Computed values

r2SCAN-D4//ωB97X-D3(BJ) run on gaseous ZrOI⁻, singlet, anion of: iodooxozirconium finished: ΔE_elec(triplet − singlet) = 0.01 eV
B2GP-PLYP-D3(BJ)//ωB97X-D3(BJ) run on gaseous HfH2, name: hafnium dihydride finished: ΔE_elec(triplet − singlet) = 0.23 eV
PBE0-D3(BJ)//ωB97X-D3(BJ) run on gaseous Rh(OH)3, name: trihydroxorhodium finished: ΔE_elec(triplet − singlet) = 0.42 eV
r2SCAN-D4//ωB97X-D3(BJ) run on gaseous NbF4⁻, singlet, anion of: niobium tetrafluoride finished: ΔE_elec(triplet − singlet) = 0.21 eV
r2SCAN-D4//ωB97X-D3(BJ) run on gaseous VOBr2⁺, singlet, cation of: dibromooxovanadium finished: ΔE_elec(triplet − singlet) = 1.04 eV
B2GP-PLYP-D3(BJ)//ωB97X-D3(BJ) run on gaseous Ti(OiPr)3⁻, singlet, anion of: triisopropoxotitanium finished: ΔE_elec(triplet − singlet) = 0.28 eV
ωB97M-V//ωB97X-D3(BJ) run on gaseous La(iPrCp), name: (isopropylcyclopentadienyl)lanthanum (remark: a ground state's spin is unsure; spin-contaminated) finished: ΔE_elec(triplet − singlet) = 0.13 eV
B2GP-PLYP-D3(BJ)//ωB97X-D3(BJ) run on gaseous W(C6H6)(CO)2, name: (benzene)dicarbonyltungsten finished: ΔE_elec(triplet − singlet) = 0.46 eV
ωB97M-V//ωB97X-D3(BJ) run on gaseous RhCl2(OH), name: dichloro(hydroxo)rhodium (remark: a ground state's spin is unsure) finished: ΔE_elec(triplet − singlet) = 0.12 eV
B2GP-PLYP-D3(BJ)//ωB97X-D3(BJ) run on gaseous HfCl(NH2), name: amidochlorohafnium (remark: the spin-orbit correction may lower a closed shell slightly too much) finished: ΔE_elec(triplet − singlet) = 0.56 eV
r2SCAN-D4//ωB97X-D3(BJ) run on gaseous Sb(SiH3)2⁺, singlet, cation of: bis(silyl)antimony finished: ΔE_elec(triplet − singlet) = 0.06 eV
B2GP-PLYP-D3(BJ)//ωB97X-D3(BJ) run on gaseous VCl3(NMe2)⁺, singlet, cation of: trichloro(dimethylamido)vanadium finished: ΔE_elec(triplet − singlet) = 1.53 eV
ωB97M-V//ωB97X-D3(BJ) run on gaseous Ru(acac)(CO)⁺, singlet, cation of: (acetylacetonato)(carbonyl)ruthenium finished: ΔE_elec(triplet − singlet) = 0.15 eV
ωB97M-V//ωB97X-D3(BJ) run on gaseous HfCl2, name: hafnium dichloride finished: ΔE_elec(triplet − singlet) = 0.58 eV
ωB97M-V//ωB97X-D3(BJ) run on gaseous IrOI2⁺, singlet, cation of: diiodooxoiridium (remark: a ground state's spin is unsure) finished: ΔE_elec(triplet − singlet) = 0.07 eV
PBE0-D3(BJ)//ωB97X-D3(BJ) run on gaseous W(CO)2(N2), name: dicarbonyl(dinitrogen)tungsten finished: ΔE_elec(triplet − singlet) = 0.43 eV
ωB97M-V//ωB97X-D3(BJ) run on gaseous RhCp(C2H4), name: (cyclopentadienyl)(ethylene)rhodium finished: ΔE_elec(triplet − singlet) = 0.34 eV
B2GP-PLYP-D3(BJ)//ωB97X-D3(BJ) run on gaseous IrO(OH)2⁺, singlet, cation of: dihydroxooxoiridium finished: ΔE_elec(triplet − singlet) = 0.81 eV
ωB97M-V//ωB97X-D3(BJ) run on gaseous TaF2Cl2⁻, singlet, anion of: dichlorodifluorotantalum finished: ΔE_elec(triplet − singlet) = 0.28 eV
ωB97M-V//ωB97X-D3(BJ) run on gaseous Zr(NMe2)2, name: bis(dimethylamido)zirconium (remark: a ground state's spin is unsure; spin-contaminated) finished: ΔE_elec(triplet − singlet) = 0.14 eV
r2SCAN-D4//ωB97X-D3(BJ) run on gaseous Zn(MeCp)⁺, singlet, cation of: (methylcyclopentadienyl)zinc finished: ΔE_elec(triplet − singlet) = 0.04 eV
B2GP-PLYP-D3(BJ)//ωB97X-D3(BJ) run on gaseous CrO2Br⁺, singlet, cation of: bromodioxochromium (remark: a ground state's spin is unsure) finished: ΔE_elec(triplet − singlet) = 3.23 eV
r2SCAN-D4//ωB97X-D3(BJ) run on gaseous Ru(CO)2(PF3), name: dicarbonyl(trifluorophosphine)ruthenium finished: ΔE_elec(triplet − singlet) = 0.25 eV
B2GP-PLYP-D3(BJ)//ωB97X-D3(BJ) run on gaseous YCp2⁻, singlet, anion of: bis(cyclopentadienyl)yttrium finished: ΔE_elec(triplet − singlet) = 0.12 eV